First-principles data

Calculations on Ta(NtBu)(NEt2)3 adsorbed on bare hexagonal La2O3(0001) (adsorbed without dissociation, 0.62/nm²) with r²SCAN+rVV10 yield a d<sub>min</sub>(N_ads-La_surf) of 2.72 angstrom, a d<sub>min</sub>(Ta_ads-O_surf) of 2.00 angstrom, a largest Δd(Ta-N) on adsorption of 0.163 angstrom, a largest Δd(C-N) on adsorption of 0.024 angstrom and a largest Δd(C-H) on adsorption of -0.014 angstrom.